Pt2Te3 (space group R-3m)
functional: r2SCAN+rVV10
linear thermal expansion coefficient αa at room temperature: 6.4 ×10⁻⁶ K⁻¹
linear thermal expansion coefficient αb at room temperature: 6.4 ×10⁻⁶ K⁻¹
coefficient of thermal expansion (CTE) in the c direction at room temperature: 17.9 ×10⁻⁶ K⁻¹

CaSi7N10 (space group Pc)
functional: r2SCAN
remark: signs depend on the cell's orientation
e31 coefficient: 2.24 C/m2
e32 coefficient: -0.80 C/m2
e33 coefficient: 0.01 C/m2
e35 coefficient: 0.68 C/m2

HgAgF4 (space group I4/mcm)
functional: r2SCAN
rms atomic displacement of silver per Cartesian direction at 298 K: 0.098 Å
rms atomic displacement of mercury per Cartesian direction at 298 K: 0.092 Å
rms atomic displacement of fluorine per Cartesian direction at 298 K: 0.126 Å

CeLiO2 (space group P21/c)
functional: r2SCAN+U
rms displacement of O along the a axis at 298 K: 0.084 Å
rms displacement of O along the b axis at 298 K: 0.084 Å
rms displacement of O along c at 298 K: 0.088 Å

hafnium molybdate (HfMo2O8) (space group P-31c)
functional: r2SCAN+rVV10
V/N: 15.2 Å^3/atom

BYF (BaY2F8) (space group P4/mmm)
functional: r2SCAN
rms atomic displacement of barium per Cartesian direction at 298 K: 0.096 Å
rms atomic displacement of yttrium per Cartesian direction at 298 K: 0.080 Å
rms atomic displacement of fluorine per Cartesian direction at 298 K: 0.106 Å

strontium orthosilicate (Sr2SiO4) (space group Fddd), T/K = 300
functional: r2SCAN
wavenumber below which vibrational modes carry 50% of the heat current: 61 1/cm
wavenumber below which vibrational modes carry 90% of the heat current: 149 1/cm

VAlMgO4 (space group Imma)
functional: r2SCAN+U
remark: has imaginary modes; without LO-TO splitting
maximum zone-center phonon frequency (no LO-TO splitting): 748 1/cm